formula & symmetry & system & functional & remark & result \\
\hline
Ti$_{2}$SiGe & Pmmm, No. 47 & under biaxial strain of -0.5% in the (001) plane & PBEsol & - & N(E) within ~0.2 eV of E$_{F}$ 0.622 states/eV per atom \\
LaCuTi2O6 & P4/mmm & - & PBE & doubtful & hole effective mass m$_{h}$* harmonically averaged over directions 3.836 m_0 \\